Calculated properties

Q: What does anisotropic Eliashberg theory in r2SCAN give for Nb2SiC in #194?
A: The Tc within anisotropic Migdal-Eliashberg theory at the r2SCAN level is 0.4 K.

Task: estimate the anisotropic Eliashberg theory in r2SCAN result for BeHo5S4 in #87.
Answer: Tc within anisotropic Migdal-Eliashberg theory at the r2SCAN level 0.0 K

Q: What does anisotropic Eliashberg theory in r2SCAN give for Cd4AuAg5 in #2?
A: The Tc within anisotropic Migdal-Eliashberg theory at the r2SCAN level is 0.0 K.

Q: What does anisotropic Eliashberg theory in r2SCAN give for Pt7TmSb2 in #139?
A: The Tc within anisotropic Migdal-Eliashberg theory at the r2SCAN level is 0.0 K.

Task: estimate the anisotropic Eliashberg theory in r2SCAN result for NbThC2 in #62.
Answer: Tc within anisotropic Migdal-Eliashberg theory at the r2SCAN level 1.0 K

Task: estimate the anisotropic Eliashberg theory in r2SCAN result for Ga3AuNd in #107.
Answer: Tc within anisotropic Migdal-Eliashberg theory at the r2SCAN level 0.1 K

Task: estimate the anisotropic Eliashberg theory in r2SCAN result for Pr3In2Sn3 in Cmcm.
Answer: Tc within anisotropic Migdal-Eliashberg theory at the r2SCAN level 0.0 K

Task: estimate the anisotropic Eliashberg theory in r2SCAN result for HfPa5 in #12.
Answer: Tc within anisotropic Migdal-Eliashberg theory at the r2SCAN level 1.6 K

Q: What does anisotropic Eliashberg theory in r2SCAN give for Pt2HfCa in #123?
A: The Tc within anisotropic Migdal-Eliashberg theory at the r2SCAN level is 0.1 K.

Q: What does anisotropic Eliashberg theory in r2SCAN give for Pt7Li in #225?
A: The Tc within anisotropic Migdal-Eliashberg theory at the r2SCAN level is 0.9 K.

Q: What does anisotropic Eliashberg theory in r2SCAN give for ThBiTe in #129?
A: The Tc within anisotropic Migdal-Eliashberg theory at the r2SCAN level is 0.0 K.

Q: What does anisotropic Eliashberg theory in r2SCAN give for Zr4ZnGa3 in Pmm2?
A: The Tc within anisotropic Migdal-Eliashberg theory at the r2SCAN level is 0.3 K.

Task: estimate the anisotropic Eliashberg theory in r2SCAN result for InTi2N MAX phase.
Answer: Tc within anisotropic Migdal-Eliashberg theory at the r2SCAN level 1.9 K
Experiment gives InTi2N (P63/mmc) a superconducting temperature of 7.3 K (Cr2AlC type, polycrystal, resistivity).

Task: estimate the anisotropic Eliashberg theory in r2SCAN result for Ti3C2N in #164.
Answer: Tc within anisotropic Migdal-Eliashberg theory at the r2SCAN level 0.0 K

Task: estimate the anisotropic Eliashberg theory in r2SCAN result for TbPt2Sn in P63/mmc.
Answer: Tc within anisotropic Migdal-Eliashberg theory at the r2SCAN level 0.0 K

Task: estimate the anisotropic Eliashberg theory in r2SCAN result for RuNiEr in #74.
Answer: Tc within anisotropic Migdal-Eliashberg theory at the r2SCAN level 0.7 K

Task: estimate the anisotropic Eliashberg theory in r2SCAN result for α-Zr in #194.
Answer: Tc within anisotropic Migdal-Eliashberg theory at the r2SCAN level 1.4 K
When it is measured, the superconducting temperature is 0.55 K (zero field).

Q: What does anisotropic Eliashberg theory in r2SCAN give for Tm3Cu4Ge4 in Immm?
A: The Tc within anisotropic Migdal-Eliashberg theory at the r2SCAN level is 0.0 K.

Q: What does anisotropic Eliashberg theory in r2SCAN give for AlAg3 in #146?
A: The Tc within anisotropic Migdal-Eliashberg theory at the r2SCAN level is 0.0 K.

Task: estimate the anisotropic Eliashberg theory in r2SCAN result for GaZnNi in #194.
Answer: Tc within anisotropic Migdal-Eliashberg theory at the r2SCAN level 0.0 K

Task: estimate the anisotropic Eliashberg theory in r2SCAN result for MnP-type PtGe in Pnma.
Answer: Tc within anisotropic Migdal-Eliashberg theory at the r2SCAN level 0.1 K
Measurements on it find a superconducting temperature of 0.4 K (B31).

Task: estimate the anisotropic Eliashberg theory in r2SCAN result for AgPrAs2 in #62.
Answer: Tc within anisotropic Migdal-Eliashberg theory at the r2SCAN level 0.1 K

Q: What does anisotropic Eliashberg theory in r2SCAN give for AuAs2 in #15?
A: The Tc within anisotropic Migdal-Eliashberg theory at the r2SCAN level is 2.5 K.

Task: estimate the anisotropic Eliashberg theory in r2SCAN result for TiAs2 in #58.
Answer: Tc within anisotropic Migdal-Eliashberg theory at the r2SCAN level 0.0 K